Simulation summary

Within DFT-PBE, WMo6C7 (space group Cm) (-2% biaxial strain in the (100) plane) is found to have an average DOS within approximately ±0.4 eV of the Fermi level of 0.212 states/eV per atom and an average in-plane stress (tensile positive) of -16.68 GPa.